At the rev-vdW-DF2 level, dissociation of adsorbed N$_{2}$H$_{4}$ into 2 adsorbed NH$_{2}$ on Mo(110) at an O precoverage of 10.7 nm⁻² (supercell area of 1.12 nm²) (remark: this method missed its lab check on clean surfaces' barriers; the layer has a lower arrangement that the search missed) shows a forward barrier E$_{a}$,fwd, referenced to the adsorbed reactant of 0.89 eV, a reverse activation energy relative to the separately adsorbed products of 3.22 eV and a ΔE$_{TS}$ relative to the clean surface (gas-phase reference for both) of 0.38 eV.
At the optB88-vdW//rev-vdW-DF2 level, the reaction CH2C(O)CCHCHC* → CHC(O)CCHCHC* + H* on Rh(211) (remark: the same calculation in rev-vdW-DF2 missed its lab check) shows a forward barrier E$_{a}$,fwd, referenced to the adsorbed reactant of 0.95 eV.